Calculated properties

A (1 1 0)-oriented surface of Ra₂LaOsO₆ in Fm3̄m (12.2 Å slab) was studied in hybrid DFT (HSE06) (remark: not the ground state), where its net magnetic moment μ equals 0.30 μ_B/atom.

Within SOGGA, a neutral carbon monovacancy (site 3 of 8) in TaSiC₂ in R3m (supercell size: 48 atoms) is found to have a near-Fermi-level density of states (DOS, window half-width ≈ 0.4 eV) of 0.316 states/eV per atom.

A neutral nitrogen monovacancy (next to 3 Hf, 1 Nb and 2 Zr) in Hf₂ZrNbN₄ in I4̄m2 (supercell size: 32 atoms) was studied in r²SCAN+SOC, where its near-Fermi-level density of states (DOS, window half-width ≈ 0.4 eV) equals 0.364 states/eV per atom.

A neutral aluminum monovacancy (11-fold site) in BaPt₄Al₆ in P6̄m2 (33-site supercell, all Δμ = 0 relative to the elemental phases) was studied in r²SCAN+SOC (remark: doubtful: it includes the strain energy of another functional's geometry), where its ΔEf equals 2.51 eV.